Task: estimate the r²SCAN+rVV10 result for the etch step (*N)SiF3 + H(g) → *NH + SiF3(g) (H• breaking the last Si-N back bond, from the N side; once the site has reacted with 2 HF) on Si3N4(0001) (β phase) covered by NH2 at 6.0 per nm² and NH at 6.0 per nm² (cell area 1.50 nm²).
Answer: equilibrium length of the newly formed N-H bond in the optimized product structure 1.01 Å

Q: What does r²SCAN+rVV10 give for the etch step (*NH)SiF2(CH3) + H2O(g) → *NH2 + SiF2(CH3)(OH)(g) (H2O breaking the last Si-N back bond) on α-cristobalite SiO2(101) with 4.9 single silanols per nm² (1.63 nm² cell)?
A: The N–H distance of the newly created bond at the product geometry is 1.01 Å.